Calculated properties

| Formula | Space group | Method | Result |
|---|---|---|---|
| Ag2SiS3 | P21/c | G₀W₀@r²SCAN, with spin-orbit coupling where it matters, averaged at 300 K, over all directions | mean electron mass by G0W0 0.256 mₑ |
| Cu3 S4 Ti1 | No. 215 | r²SCAN | largest atomic moment 0.14 μB; magnetisation 0.06 T; size of the spin polarisation at Fermi level 60 %; lead of parallel spins over the best other order 4 meV per magnetic atom |